Computed values

When V5FeIr4 [P4/mmm] is calculated with r²SCAN, the colour CIELAB (L*) is 81, the colour CIELAB (a*) is 0.00, the colour CIELAB (b*) is -3 and the colour CIELAB (C*) is 3.

We ran r²SCAN on Ag12Al3Mg [P4/mmm] and found that its permittivity at 633 nm (ε1) is -14 and its permittivity at 633 nm (ε2) is 8.9.

We ran r²SCAN on La6Co2Ga [Immm] and found that its absorption of a small sphere in water (400 to 700 nm) is 14 μm²/μm³ and its absorption of a small sphere in water (700 to 1350 nm) is 4.2 μm²/μm³.

We ran r2SCAN+rVV10 on Al3Br12Nd [P3_121] and found that its electron density of states mass is 17 m_e, its effective density of conduction states at 300 K is 1.7e+21 per cm³, its distance to the next conduction band is 0.00 eV, its hole density of states mass is 14 m_e, its effective density of valence states at 300 K is 1.3e+21 per cm³ and its distance to the next valence band is 0.00 eV.

We ran r²SCAN on Ag4Al2MgY [R-3m] and found that its interband ε2 (3 eV) is 14 and its interband ε2 (5 eV) is 4.7.

We ran r²SCAN on Ga2O9SbSr3 [P-3m1] and found that its mean Bader charge (Sr) is 1.63 e, its mean Bader charge (Ga) is 2.05 e, its mean Bader charge (Sb) is 3.11 e and its mean Bader charge (O) is -1.35 e.

When Br6CaCsPu [P-31c] is calculated with r2SCAN+rVV10, the volume is 41 Å³ per atom.

We ran r2SCAN+rVV10 on CuIP4Se3 [Cmce] and found that its energy above hull is 29 meV/atom, its cohesive energy is 3.22 eV/atom, its density is 3.95 g/cm³ and its formation energy with spin-orbit coupling is -0.124 eV/atom.

We ran r²SCAN on InScY2 [P4/mmm] and found that its electrons per atom (filled shells, In 5p) is 2.7 and its band centre from the Fermi level (filled shells, In 5p) is -1.73 eV.

When ordered Cs0.5Rb0.5PbBi [Imm2] is calculated with r2SCAN+rVV10, the nearest neighbours (Bi–Bi) is 3.05 Å, the nearest neighbours (Pb–Bi) is 3.12 Å, the nearest neighbours (Rb–Pb) is 4.03 Å and the nearest neighbours (Cs–Bi) is 4.11 Å.

We ran r2SCAN+rVV10 on NiPS4 [C2/m] and found that its net magnetic moment is 0.2 μB per atom.

We ran r²SCAN on Ag5In2O6 [P-31m] and found that its plasma frequency is 1.93 eV, its rms Fermi velocity is 2.02 ×10⁵ m/s, its resistivity times mean free path is 29.0 ×10⁻¹⁶ Ω m², its lowest plasma frequency is 1.78 eV, its highest plasma frequency is 2.00 eV and its resistivity times mean free path along best axis is 27.5 ×10⁻¹⁶ Ω m².